At the HSE03 level, Al₇CaNi₅ [Imm2, orthorhombic] shows an electronic DOS in a window of about ±0.4 eV centered on the Fermi energy of 0.355 states/eV per atom.
At the DFT-PBEsol level, FeNb₂V [P4/mmm, tetragonal] shows a calculated energy gap of 0.0 eV.
At the DFT-PBEsol level, the (010) surface plane of CdHgMgS₃ [Imm2, orthorhombic] (slab thickness = 8.2 Å) shows an EA of 4.4 eV.
According to r2SCAN+SOC, V(Rh)× in Ga₅Rh₂ [P1̄, triclinic] (cell size N_atoms = 28) has an electronic DOS in a window of about ±0.4 eV centered on the Fermi energy of 0.247 states/eV per atom.
At the DFT-r2SCAN level, the (10-10) surface of Rh2NiIn3 [P-3m1] (7.8 Å film) shows a surface energy of 1.3 J/m^2.
At the vdW-DF-C09 level, In substituting for Ta in wolframite-type ScTaO4 [P2/c] (1 in 8) shows a calculated widest DOS gap near the Fermi level EF of 3.691 eV and a calculated HOMO-LUMO gap of 0.025 eV.
According to DFT-r2SCAN, the (001) surface plane of CoNiSi₂ [P2₁, monoclinic] (slab thickness = 13.3 Å) has an electronic DOS in a window of about ±0.2 eV centered on the Fermi energy of 0.456 states/eV per atom.
According to DFT-r2SCAN, V(Se)× (next to 1 Cd and 3 Mg) in Cd₅Mg₂Se₂Te₅ [Cm, monoclinic] (42-atom supercell, referenced to the pure elements) has an E_f of 3.8 eV.
According to DFT-PBEsol, the (10-10) surface of Sr2CaAg6 [P6/mmm] (14.1 Å film) has an electronic DOS in a window of about ±0.2 eV centered on the Fermi energy of 0.367 states/eV per atom.
At the HSEsol level, Cl₆LiPbRb [P312, trigonal] shows a calculated minimum vertical band gap of 3.045 eV.
At the DFT-r2SCAN level, the (110) surface of CsCl-type LaTl [Pm-3m] (13.9 Å film) shows a surface energy of 0.8 J/m^2.
According to SevenNet-l3i5 (machine-learned potential), Ga(Al) in Ag₃Al [C2/m, monoclinic] (1/8 substitution) has a ΔE_sub of 0.2 eV.